Computed values

Formula; Case; Functional; Remark; Total EI cross section (10 eV) [Å²]; Total EI cross section (12 eV) [Å²]; Total EI cross section (15 eV) [Å²]; Total EI cross section (20 eV) [Å²]; Total EI cross section (30 eV) [Å²]; Total EI cross section (50 eV) [Å²]
gaseous InMe2(acac); name: (acetylacetonato)dimethylindium; binary-encounter-Bethe (BEB) theory on G0W0 levels//ωB97X-D3(BJ); not checked against measurements; 0.309; 1.27; 3.67; 9.35; 17.7; 25.0
gaseous MoCl(OMe); name: chloro(methoxo)molybdenum; binary-encounter-Bethe (BEB) theory on G0W0 levels//ωB97X-D3(BJ); not checked against measurements; 0.388; 1.15; 3.15; 6.33; 10.5; 13.7
gaseous InMe2Et; name: ethyldimethylindium; binary-encounter-Bethe (BEB) theory on G0W0 levels//ωB97X-D3(BJ); not checked against measurements; 0.327; 1.00; 2.91; 6.93; 12.5; 16.9